Simulation summary

Crystal & Symmetry & System & Theory & Electron work function [eV] \\
\hline
NiRh2Bi6 & Pnnm & (010) surface, no spin & r²SCAN & 4.29 \\
Ti2P3 & P63/mmc & (10-10) surface & r²SCAN & 4.79 \\
In$_2$Hf$_7$N$_8$ & P$\bar{6}$m2 & (0001) slab & r²SCAN & 3.74 \\
NbWB & Cmcm & (111) slab & r²SCAN & 4.65 \\
Ba$_4$Ag$_3$Si$_{20}$ & R3c & (11$\bar{2}$0) slab & r²SCAN & 3.54 \\
Nb3Pd2Pt6Au & C2/m & (001) surface & r²SCAN & 4.95 \\
Pd$_6$Hg$_2$Sb & Cmmm & (151) slab & r²SCAN & 4.80 \\
La$_2$Rh$_4$Pb$_3$ & Cmce & (021) slab & r2SCAN+rVV10 & 3.26 \\
Ti$_2$Mo$_2$Ru & I4/mmm & (112) slab & r²SCAN & 4.11 \\
YbSc4O6 & Cmcm & (001) surface & GGA-PBEsol & 3.14 \\
HfRe & Fd-3m & (110) surface & GGA-PBEsol & 4.30 \\
BaInGeF & P4/nmm & (101) slab & r2SCAN+rVV10 & 3.80 \\
Cu$_3$Au$_2$ & I4/mmm & (112) slab & r2SCAN+rVV10 & 4.80 \\
Ag$_3$AlO$_4$ & P$\bar{4}$3n & (100) slab & r²SCAN & 6.10 \\
Sc$_3$Ni$_7$B$_2$ & R$\bar{3}$m & (11$\bar{2}$6) slab, spin-paired calculation & r²SCAN & 4.06 \\
Sn$_3$Se & Pmm2 & (100) slab & r2SCAN+rVV10 & 4.20 \\
La$_2$RuAl$_3$ & P6$_3$/mmc & (21$\bar{3}$0) slab & r²SCAN & 3.12 \\
Ta$_{15}$C$_{14}$ & Immm & (001) slab & r²SCAN & 3.38 \\
TaO & Pm-3m & (310) surface & r²SCAN & 3.54 \\
Pt$_4$Si & Cmmm & (131) slab & r²SCAN & 5.48 \\
Sn4SbTe2 & R-3m & (0001) surface & GGA-PBEsol & 5.08 \\
Sc$_5$Pt$_2$In$_4$ & Pbam & (310) slab & r²SCAN & 3.92 \\
Th2CH2 & P-3m1 & (0001) surface & GGA-PBEsol & 3.31 \\
Zr$_5$Pt$_2$In$_4$ & Pnnm & (310) slab & r²SCAN & 4.03 \\